DFT results

wurtzite AlN [P63mc], As-for-N substitution, charge +3, spin 1/2, about C1 symmetry, nucleus: Al with 4 N at 1.86 to 1.91 Å, 4.97 Å from the atom with the most spin by r2SCAN on HSE06 geometries (remark: the isotropic part lacks core polarization) -> isotropic hyperfine parameter a for ²⁷Al 10.5 MHz, b(²⁷Al) = (A_∥ − A_iso)/2 2.19 MHz